DFT results

TiMn2O6 [P-31m], (10-10) surface, 8.3 Å film | PBEsol+U (remark: not the ground state) | net spin moment 0.67 μ_B/atom